crystal  system  theory  result
neutral Ge atom interacting with a neutral Ru atom in vacuum  lowest-lying electronic state obtained  scalar-relativistic r²SCAN  energy of the next electron configuration found above the lowest at 0.3 Å separation 0.91 eV; energy of the next electron configuration found above the lowest at 0.35 Å separation 0.18 eV; energy of the next electron configuration found above the lowest at 0.4 Å separation 0.14 eV; energy of the next electron configuration found above the lowest at 0.45 Å separation 0.87 eV; energy of the next electron configuration found above the lowest at 0.5 Å separation 0.18 eV; energy of the next electron configuration found above the lowest at 0.8 Å separation 0.85 eV
neutral H atom interacting with a neutral Rh atom in vacuum  lowest-lying electronic state obtained  scalar-relativistic r²SCAN  energy of the next electron configuration found above the lowest at 1.3 Å separation 0.57 eV
an isolated pair of neutral Ne and Na atoms  lowest electronic state found  scalar-relativistic r²SCAN  energy of the next electron configuration found above the lowest at 0.7 Å separation 0.67 eV
an isolated pair of neutral Zr and Os atoms  lowest electronic state found  scalar-relativistic r²SCAN  energy of the next electron configuration found above the lowest at 0.8 Å separation 0.21 eV; energy of the next electron configuration found above the lowest at 0.9 Å separation 0.65 eV; energy of the next electron configuration found above the lowest at 1 Å separation 0.81 eV; energy of the next electron configuration found above the lowest at 1.1 Å separation 0.80 eV; energy of the next electron configuration found above the lowest at 1.2 Å separation 0.74 eV; energy of the next electron configuration found above the lowest at 1.3 Å separation 0.70 eV
an isolated pair of neutral Na and Ca atoms  lowest electronic state found  scalar-relativistic r²SCAN  energy of the next electron configuration found above the lowest at 3.25 Å separation 0.63 eV
neutral Ar atom interacting with a neutral V atom in vacuum  lowest-lying electronic state obtained  scalar-relativistic r²SCAN  energy of the next electron configuration found above the lowest at 1.5 Å separation 0.14 eV; energy of the next electron configuration found above the lowest at 1.6 Å separation 0.23 eV; energy of the next electron configuration found above the lowest at 1.8 Å separation 0.38 eV; energy of the next electron configuration found above the lowest at 2 Å separation 0.50 eV; energy of the next electron configuration found above the lowest at 2.2 Å separation 0.40 eV; energy of the next electron configuration found above the lowest at 2.4 Å separation 0.28 eV
an isolated pair of neutral Ga and Sn atoms  lowest electronic state found  scalar-relativistic r²SCAN  energy of the next electron configuration found above the lowest at 0.35 Å separation 0.86 eV; energy of the next electron configuration found above the lowest at 0.45 Å separation 0.63 eV; energy of the next electron configuration found above the lowest at 0.5 Å separation 0.79 eV; energy of the next electron configuration found above the lowest at 1 Å separation 0.34 eV; energy of the next electron configuration found above the lowest at 1.1 Å separation 0.31 eV; energy of the next electron configuration found above the lowest at 1.2 Å separation 0.79 eV
an isolated pair of neutral Fe and Ag atoms  lowest electronic state found  scalar-relativistic r²SCAN  energy of the next electron configuration found above the lowest at 1.5 Å separation 0.27 eV; energy of the next electron configuration found above the lowest at 1.6 Å separation 0.24 eV; energy of the next electron configuration found above the lowest at 1.8 Å separation 0.07 eV; energy of the next electron configuration found above the lowest at 2 Å separation 0.01 eV; energy of the next electron configuration found above the lowest at 2.2 Å separation 0.03 eV